Simulation summary

## β-Si3N4, P replacing Si, net spin 0 μB at charge -1 and 1 μB at charge -2
HSE results
remark: it has rearranged away from the named sites; one charge is never the lowest (negative U); such energies were too low in their lab check
vertical absorption energy for exciting an electron from the defect at charge -2 to the conduction band: 2.60 eV
vertical optical emission energy, defect to valence band, charge -2 before capture: 3.16 eV

## monoclinic HfO2 (P21/c), interstitial F, net spin 2 μB at charge +1 and 1 μB at charge 0, in a metastable form at charge 0
r²SCAN results
remark: the same atoms are lower as another defect; one charge would lose its carrier to a band; the host also self-traps holes; such energies were too low in their lab check
vertical optical transition energy for hole ionization at q = +1: 1.14 eV

## monoclinic ZrO2, Li replacing Zr, net spin 1 μB at charge 0 and 0 μB at charge -1
r²SCAN results
remark: the host also self-traps holes; such energies were too low in their lab check
vertical optical transition energy for hole ionization at q = 0: 2.19 eV

## wurtzite GaN (P63mc, No. 186), Ga antisite on the N site, net spin 2 μB at charge 0 and 1 μB at charge -1
HSE results
remark: such energies were too low in their lab check
vertical absorption energy for exciting an electron from the defect at charge -1 to the conduction band: 1.11 eV
vertical optical emission energy, defect to valence band, charge -1 before capture: 2.11 eV
vertical optical transition energy for hole ionization at q = 0: 3.17 eV

## monoclinic Ga2O3, As replacing O, on the O site with 3 Ga neighbours at a mean 1.87 Å, net spin 0 μB at charge +1 and 1 μB at charge 0, in a metastable form at charge 0
DD-r2SCAN results
remark: one charge is never the lowest (negative U); such values missed their lab check
vertical absorption energy for exciting an electron from the defect at charge 0 to the conduction band: 3.13 eV

## alpha-quartz SiO2 (P3221, No. 154), defect pair of a F interstitial defect and a H interstitial defect, net spin 1 μB at charge -1 and 0 μB at charge -2
r²SCAN results
remark: one charge is never the lowest (negative U); the pair isn't bound at some charges; such energies were too low in their lab check
vertical absorption energy for exciting an electron from the defect at charge -2 to the conduction band: 3.97 eV
vertical optical emission energy, defect to valence band, charge -2 before capture: 2.63 eV

## 4H-SiC, Pt interstitial defect, net spin 0 μB at charge 0 and 1 μB at charge -1
DD-r2SCAN results
remark: such values missed their lab check
vertical absorption energy for exciting an electron from the defect at charge -1 to the conduction band: 1.38 eV
vertical optical emission energy, defect to valence band, charge -1 before capture: 2.12 eV

## bixbyite In2O3 (Ia-3), Be on In's site, on the In site with 6 O neighbours at a mean 2.19 Å, net spin 2 μB at charge +1 and 1 μB at charge 0
r²SCAN results
remark: the same atoms are lower as another defect; the host also self-traps holes; such energies were too low in their lab check
vertical optical transition energy for hole ionization at q = +1: 0.91 eV